Simulation summary

Y3PtGa3Sn2 (P31m)
functional: HISS
electronic DOS in a window of about ±0.4 eV centered on the Fermi energy: 0.383 states/eV per atom

W3HfN2 (P4mm), fluorine incorporated on the nitrogen sublattice (F_N) (next to 4 Hf and 2 W), 1 of 8 replaced
functional: PBEsol
electronic DOS in a window of about ±0.4 eV centered on the Fermi energy: 0.403 states/eV per atom

ordered Hf0.75Ti0.25N (Cmmm), zirconium incorporated on the hafnium sublattice (Zr_Hf) (site 2 of 2), with 8.33% zirconium
functional: N12
electronic DOS in a window of about ±0.4 eV centered on the Fermi energy: 0.397 states/eV per atom

Pb2Ru (I4/mcm)
functional: r2SCAN
electronic DOS in a window of about ±0.4 eV centered on the Fermi energy: 0.821 states/eV per atom
isotropic shear modulus μ (Hill approximation): 44.55 GPa
Young's modulus (Voigt–Reuss–Hill average): 116.6 GPa
single-crystal elastic constant C11: 171.8 GPa
single-crystal elastic constant C12: 65.94 GPa
single-crystal elastic constant C13: 72.04 GPa

InTi2 (Cmcm), gallium incorporated on the indium sublattice (Ga_In), 1 of 12 replaced
functional: r2SCAN
electronic DOS in a window of about ±0.4 eV centered on the Fermi energy: 0.974 states/eV per atom

Bi2PrO4I (P4/mmm)
functional: r2SCAN
electronic DOS in a window of about ±0.4 eV centered on the Fermi energy: 0.311 states/eV per atom
spin polarisation of the electronic states near the Fermi level: 97.79 %
maximum local spin moment: 1.828 Bohr magnetons

SnZr5Sb2 (C2/c), neutral zirconium vacancy (V_Zr) (site 1 of 3), 32-atom simulation cell
functional: PBEsol
electronic DOS in a window of about ±0.4 eV centered on the Fermi energy: 0.771 states/eV per atom

Y6Sb2As3Te (P-1), neutral antimony-on-arsenic antisite (Sb_As) (site 1 of 2), 36-atom simulation cell
functional: r2SCAN
electronic DOS in a window of about ±0.4 eV centered on the Fermi energy: 0.203 states/eV per atom

La2Co3NiSi4 (P-4m2), neutral Ni-on-Co antisite (site 1 of 3), 30-atom cell
functional: r2SCAN
electronic DOS in a window of about ±0.4 eV centered on the Fermi energy: 0.577 states/eV per atom
spin polarisation of the electronic states near the Fermi level: 13.31 %
total magnetic moment per cell: 9.059 Bohr magnetons
maximum local spin moment: 1.221 Bohr magnetons

CoFeSi (P-62m), neutral iron-on-cobalt antisite (Fe_Co), 27-atom simulation cell
functional: PBEsol
electronic DOS in a window of about ±0.4 eV centered on the Fermi energy: 0.865 states/eV per atom
spin polarisation of the electronic states near the Fermi level: -49.75 %
total magnetic moment per cell: 25.44 Bohr magnetons
maximum local spin moment: 2.328 Bohr magnetons

Ni4ScAs2 (P42/mnm), neutral nickel vacancy (V_Ni), 28-atom simulation cell
functional: PBEsol
electronic DOS in a window of about ±0.4 eV centered on the Fermi energy: 0.744 states/eV per atom

Pt5SSe8Te (P3m1), neutral platinum vacancy (V_Pt) (site 1 of 5), 45-atom simulation cell
functional: r2SCAN+D3(BJ)
electronic DOS in a window of about ±0.4 eV centered on the Fermi energy: 0.277 states/eV per atom

BaPd3Ge (Imma)
functional: HISS
electronic DOS in a window of about ±0.4 eV centered on the Fermi energy: 0.345 states/eV per atom

Au5Pd5Sc2 (C2/m), copper incorporated on the gold sublattice (Cu_Au) (next to 4 Au, 6 Pd and 2 Sc), 1 of 15 replaced
functional: PBEsol
electronic DOS in a window of about ±0.4 eV centered on the Fermi energy: 0.321 states/eV per atom

Ca2Mg5Y (I4/mmm)
functional: HSE06
electronic DOS in a window of about ±0.4 eV centered on the Fermi energy: 0.571 states/eV per atom

MnSnIn4S8 (R3m), neutral Sn-on-S antisite (next to 3 In and 1 Sn), 28-atom cell
functional: PBEsol
remark: not the ground state
electronic DOS in a window of about ±0.4 eV centered on the Fermi energy: 0.285 states/eV per atom
spin polarisation of the electronic states near the Fermi level: -10.47 %
total magnetic moment per cell: 6.147 Bohr magnetons
maximum local spin moment: 3.792 Bohr magnetons

C15 Co2Ti, gallium incorporated on the cobalt sublattice (Ga_Co), with 25% gallium
functional: PBEsol
remark: doubtful: the average over energy may be far from the value at the Fermi level itself, and can even change the other way
electronic DOS in a window of about ±0.4 eV centered on the Fermi energy: 1.270 states/eV per atom

La4RhPtTe2 (P2/m), neutral Rh-on-Te antisite (site 1 of 2), 32-atom cell
functional: HSE06
electronic DOS in a window of about ±0.4 eV centered on the Fermi energy: 0.504 states/eV per atom

C40 tantalum digermanide, sodium incorporated on the tantalum sublattice (Na_Ta), with 11.1% sodium
functional: HSE06
electronic DOS in a window of about ±0.4 eV centered on the Fermi energy: 0.256 states/eV per atom

Ge3Si2C (P3m1)
functional: r2SCAN
electronic DOS in a window of about ±0.4 eV centered on the Fermi energy: 0.110 states/eV per atom

Sn4Hf5 (P63/mcm), gallium incorporated on the tin sublattice (Ga_Sn) (8-fold site), 1 of 16 replaced
functional: HSE06
electronic DOS in a window of about ±0.4 eV centered on the Fermi energy: 0.412 states/eV per atom

Hf2MgC (P63/mmc), silver incorporated on the magnesium sublattice (Ag_Mg), 1 of 8 replaced
functional: HSE06
electronic DOS in a window of about ±0.4 eV centered on the Fermi energy: 0.483 states/eV per atom

NiLaO3 (R-3c)
functional: r2SCAN-L
electronic DOS in a window of about ±0.4 eV centered on the Fermi energy: 0.302 states/eV per atom

CuMgCa (P4/nmm)
functional: r2SCAN
electronic DOS in a window of about ±0.4 eV centered on the Fermi energy: 0.539 states/eV per atom